Simulation summary

According to rev-vdW-DF2, the reaction CHCHCHCHCH* + O* → CHCHCHCHC* + OH* on Ru(10-11) has a C-H distance in the transition state (breaking bond) of 1.30 Å, a H-O distance in the transition state (forming bond) of 1.39 Å, a magnitude of the transition state's imaginary frequency (rigid slab) of 1283 cm-1, a net Bader charge on the adsorbate in the transition state of -1.49 e and a zero-point correction to the forward barrier of -0.10 eV.
According to rev-vdW-DF2, CH3N(CH)CH2* + O* -> CH3N(CH)CH* + OH* on Mo (110) has a C-H distance in the transition state (breaking bond) of 1.53 Å, a H-O distance in the transition state (forming bond) of 1.23 Å, a magnitude of the transition state's imaginary frequency (rigid slab) of 1456 cm-1, a net Bader charge on the adsorbate in the transition state of -1.87 e and a zero-point correction to the forward barrier of -0.13 eV.
At the rev-vdW-DF2 level, the reaction CH3CH2CH2CH2* → CH3CH2CH2CH* + H* on Rh(211) shows a C-H distance in the transition state (breaking bond) of 1.64 Å, a magnitude of the transition state's imaginary frequency (rigid slab) of 768 cm-1, a net Bader charge on the adsorbate in the transition state of -0.15 e and a zero-point correction to the forward barrier of -0.11 eV.
According to rev-vdW-DF2, CH2CHCH2* → CH2CCH2* + H* on Ir(111) has a C-H distance in the transition state (breaking bond) of 1.49 Å, a magnitude of the transition state's imaginary frequency (rigid slab) of 773 cm-1, a net Bader charge on the adsorbate in the transition state of -0.14 e and a zero-point correction to the forward barrier of -0.14 eV.